DFT results

Within transition-state theory on rev-vdW-DF2//r2SCAN+rVV10 (no better than guessing on published processes), the initial uptake of HfCl4 after the inhibitor butylphosphonic acid (100 Pa; a layer with a one-molecule gap in each cell wherever it stays) on Cu2O(100) with 5.6 bridging OH per nm² (a model of copper's native oxide) versus amorphous SiO2 with 4.1 OH per nm² (precursor at 10 Pa) (remark: this method missed its lab check on sticking probabilities; first steps on ideal surfaces, not a film's selectivity; one patch of a glass that a learned potential made; the slab has a lower form; this approach missed its lab check on selectivity; uptake on SiO2 may be too high; uptake on oxidised Cu is rough) is found to have a log10 of the uptake rate on oxidised Cu over that on SiO2 (150 °C) of -18.1, a log10 of the uptake rate on oxidised Cu over that on SiO2 (250 °C) of -15.4 and a log10 of the uptake rate on oxidised Cu over that on SiO2 (350 °C) of -13.5.